Ti2MoAl3 [Cmmm, No. 65] by r2SCAN -> Im ε_inter at ħω = 3 eV 16, Im ε_inter at ħω = 5 eV 8.8
ZrIn2Al [P4/mmm] by r2SCAN -> Im ε_inter at ħω = 3 eV 15, Im ε_inter at ħω = 5 eV 13
Au4Ga2Sn [Cmmm, No. 65] by r2SCAN -> Im ε_inter at ħω = 3 eV 8.6, Im ε_inter at ħω = 5 eV 4.9
HfOsAs [P-62m, No. 189] by r2SCAN -> Im ε_inter at ħω = 3 eV 18, Im ε_inter at ħω = 5 eV 12
IrZn2 [P4/mmm, No. 123] by r2SCAN -> Im ε_inter at ħω = 3 eV 3.3, Im ε_inter at ħω = 5 eV 11
PdCu2Au [Pmmn, No. 59] by r2SCAN -> Im ε_inter at ħω = 3 eV 8.9, Im ε_inter at ħω = 5 eV 5.1
DyCoC2 [Amm2, No. 38] by r2SCAN -> Im ε_inter at ħω = 0.5 eV 7.7, Im ε_inter at ħω = 0.75 eV 24, Im ε_inter at ħω = 1 eV 17, Im ε_inter at ħω = 1.25 eV 16, Im ε_inter at ħω = 1.5 eV 13, Im ε_inter at ħω = 2 eV 11
Ba4InP4 [P42/nmc, No. 137] by r2SCAN+rVV10 -> Im ε_inter at ħω = 0.5 eV 11, Im ε_inter at ħω = 0.75 eV 4.4, Im ε_inter at ħω = 1 eV 1.9, Im ε_inter at ħω = 1.25 eV 1.6, Im ε_inter at ħω = 1.5 eV 1.5, Im ε_inter at ħω = 2 eV 3.2
Ba2Ni2Rh [R-3m] by r2SCAN+rVV10 -> Im ε_inter at ħω = 3 eV 10, Im ε_inter at ħω = 5 eV 3.8
Mg3In8 [C2/m, No. 12] by r2SCAN -> Im ε_inter at ħω = 0.5 eV 166, Im ε_inter at ħω = 0.75 eV 114, Im ε_inter at ħω = 1 eV 94, Im ε_inter at ħω = 1.25 eV 62, Im ε_inter at ħω = 1.5 eV 35, Im ε_inter at ħω = 2 eV 15
Pd4Cu2Ag3 [C2/m, No. 12] by r2SCAN -> Im ε_inter at ħω = 3 eV 9.8, Im ε_inter at ħω = 5 eV 4.8
Y8Ge3AsTe4 [R-3m, No. 166] by r2SCAN+rVV10 -> Im ε_inter at ħω = 3 eV 8.6, Im ε_inter at ħω = 5 eV 10